Simulation summary

monoclinic HfO₂ (space group P2₁/c, #14), Sn–W defect pair (Sn_Hf–W_Hf), charge +1, spin 1/2, about C1 symmetry, nucleus: O with 1 W at 1.97 Å and 2 Hf at 2.10 to 2.17 Å, 1.97 Å from the atom with the most spin / r²SCAN on HSE06 geometries (remark: in a test radical the isotropic part was over 25% off the all-electron value) / Fermi contact hyperfine coupling a_iso of ¹⁷O: -3.12 MHz / anisotropic part b of the ¹⁷O hyperfine interaction (A∥ = a_iso + 2b): -5.51 MHz
α-Al2O3 (space group R-3c), Ca on Al's site next to Ge on Al's site, charge +1, spin 1/2, about C1 symmetry, nucleus: O with 4 Al at 1.84 to 1.98 Å, 2.8 Å from the atom with the most spin / r²SCAN on HSE06 geometries (remark: in a test radical the isotropic part was over 25% off the all-electron value) / Fermi contact hyperfine coupling a_iso of ¹⁷O: -4.75 MHz / anisotropic part b of the ¹⁷O hyperfine interaction (A∥ = a_iso + 2b): -5.29 MHz